Calculated properties

Al$_{3}$Rh in P4/mmm, Ni substitutional on Rh (NiRh), 1 of 8 replaced by r²SCAN → density of states within about 0.4 eV of the Fermi level 0.381 states/eV per atom
S$_{4}$SnTa, 2D slab by PBE (remark: doubtful) → density of states within about 0.4 eV of the Fermi level 0.309 states/eV per atom
IrPtSi$_{2}$ in Cm by PBE → density of states within about 0.4 eV of the Fermi level 0.158 states/eV per atom
C$_{4}$Si$_{3}$V in P3m1, P substitutional on C ($\mathrm{P_{C}}$) (site 3 of 4), 1 of 16 replaced by PBEsol → density of states within about 0.4 eV of the Fermi level 0.332 states/eV per atom, spin polarisation near the Fermi level 24.10 %, largest spin moment on one atom 0.734 μB